DFT results

The reaction SiCl2(g) + H* → SiHCl2* (insertion in a surface bond) at a surface Si atom at a step's edge on H-terminated Si(001)-(2×1) stepped surface whose SB step edges are not rebonded (periodic surface cell, 4.73 nm²) was studied in rev-vdW-DF2//r²SCAN+rVV10 (remark: not checked against measurements), where its forward reaction barrier from the adsorbed state equals 0.67 eV, its saddle-point energy relative to the separated reactants equals 0.20 eV, its reverse barrier height Eb,rev equals 1.64 eV and its overall energy barrier (largest rise from any state to a later one) equals 0.67 eV. Within r2SCAN, a regular O atom near the interface of amorphous Al2O3 on β-Ga2O3(-201) (5.4 Å into the amorphous Al2O3 from interface 2, total charge +1, reaction: O-H → H on another O, sought towards the channel's middle) (remark: one path at one site in one model; the products have a lower arrangement; not checked against measurements) is found to have a back-reaction barrier, Eb,rev of 0.15 eV. Within HSE06 on r²SCAN geometries, a Zn atom (bonded to 4 O at 1.92 to 1.99 Å) in amorphous Ga-Zn oxide (Ga:Zn = 1:5) (defect-free, quenched sample 1) (remark: such values missed their lab check; a learned potential made the glass) is found to have a ⁶⁷Zn quadrupole coupling C_Q (eQV_zz/h) of 15.7 MHz. surface decomposition of CH3CH(CH3)NCHCNC(CH3)CH3* to CH3CH(CH3)NCHCNC(CH2)CH3* + H* on the Si termination of NiSi2(111) was studied in optB88-vdW//rev-vdW-DF2 (remark: the same calculation in rev-vdW-DF2 missed its lab check), where its barrier height from the adsorbed reactant to the transition state equals 0.80 eV. A Ga atom (bonded to 5 O; 3.95 Å from the defect) at interstitial H (charge +1; as a hydroxyl; nearest metals Ga at 2.4 Å, In at 2.6 Å, Zn at 2.6 Å, Ga at 2.8 Å and In at 3.1 Å) in amorphous indium gallium zinc oxide with an atomic ratio of In:Ga:Zn = 3:2:1 was studied in r2SCAN (remark: such values missed their lab check; a learned potential made the glass), where its ⁷¹Ga NMR quadrupolar coupling parameter C_Q equals -12.2 MHz and its quadrupolar asymmetry equals 0.54. Within LAK on r²SCAN geometries, an H atom (neighbours Ga at 1.62 Å (which has 3 O), Zn at 1.99 Å (4 O); nearest O at 2.55 and 2.68 Å) at an O vacancy holding one H (charge +1; as H on metal; the missing O was bonded to 2 Ga and 1 Zn; nearest metals Ga at 1.8 Å, Zn at 1.9 Å, Ga at 2.6 Å, Ga at 2.7 Å and Ga at 3.7 Å) in amorphous indium gallium zinc oxide with an atomic ratio of In:Ga:Zn = 2:1:1 (remark: such values missed their lab check, which had only other elements; a learned potential made the glass) is found to have a quadrupolar coupling C_Q(²H) of 0.059 MHz and a quadrupolar asymmetry of 0.27. crystalline CdI2 (layered structure, space group P-3m1, 1 formula unit per primitive cell) was studied in PBE0-D4//rev-vdW-DF2 (remark: the same calculation in rev-vdW-DF2 missed its lab check on differences between like compounds; melting and decomposition are ignored), where its vapour pressure at 25 °C expressed as log₁₀(p/Pa) equals -14.0, its vapour pressure at 300 °C expressed as log₁₀(p/Pa) equals -0.9, its vapour pressure at 350 °C expressed as log₁₀(p/Pa) equals 0.3, its vapour pressure at 400 °C expressed as log₁₀(p/Pa) equals 1.2 and its T_subl at p_sat = 1 Torr equals 728 K. Cl_Se in cristobalite-like GeSe2 (I-42d) was studied in HSE06 (remark: the host's gap may be too narrow; this method missed its lab check), where its (+1/-1) level relative to the valence band maximum equals 1.39 eV and its (+1/-1) level's depth below the conduction band minimum equals 1.09 eV.